formula	space group	method	result	measured
Cs<sub>2</sub>TlBiSe<sub>3</sub>	P2<sub>1</sub>3, no. 198	r2SCAN+rVV10	energy of formation -0.9 eV/atom	-
titanium carbide	P6<sub>3</sub>/mmc, no. 194	r²SCAN	energy of formation -0.8 eV/atom	TiC (Fm-3m): formation enthalpy -184.5 kJ/mol, or -0.9561 eV/atom (298 K)
Tc<sub>3</sub>C	P-6m2, no. 187	GGA-PBEsol	calculated band gap 0.0 eV	-
tungsten pentoxide (100)	C2/c, no. 15	r²SCAN	surface energy 0.6 J/m2	-
AlCrTa<sub>2</sub>O<sub>8</sub>	Imm2, no. 44	HSE	net moment 0.0 μB/atom	-
Cs3WAsSe3	Pnma	HSE	calculated band gap 2.1 eV	-
GdIn<sub>6</sub>GaSe<sub>20</sub> (10-1)	P2, no. 3	r2SCAN+rVV10	surface energy 0.2 J/m2	-
Zr<sub>6</sub>ON<sub>2</sub> (102)	Pnnm, no. 58	r²SCAN	surface energy 2.0 J/m2	-